low-density amorphous InGaZnO<sub>4</sub> (4.75 g/cm³), O atom (bonded to 4 Zn; 3.74 Å from the defect) at an O vacancy (charge +2; the missing O was bonded to 1 In and 3 Zn; nearest metals In at 2.0 Å, Zn at 2.0 Å, Zn at 2.3 Å, Zn at 3.1 Å and Zn at 3.2 Å); LAK on r2SCAN geometries (remark: such values missed their lab check; a learned potential made the glass); NQCC C_Q for ¹⁷O: -2.00 MHz